Cl-transfer step SiCl3OC(CH3)(CHC(CH3)(O))* → SiCl2OC(CH3)(CHC(CH3)(O))* + Cl* on the Sc/Si-terminated ScSi(010) surface (axes c < a < b) by rev-vdW-DF2 (remark: it probably has a faster way to split) => length of the breaking Si-Cl bond in the transition state 2.21 Å, abs(ν_imag) at the TS, rigid slab 133 cm^-1, net QTAIM charge on the adsorbate in the transition state -1.83 e, E_ZPE(TS) − E_ZPE(IS) -0.04 eV